{"compound": "HgGa4P4Te", "space_group": "R3m", "method": "HISS", "mean atomic volume [Å³ per atom]": 22.3}
{"compound": "rhombohedral CoLa2Sn", "space_group": "R3m, no. 160", "system": "+1.6% biaxial strain in the (11-20) plane", "method": "vdW-DF3-opt1", "mean atomic volume [Å³ per atom]": 25.0}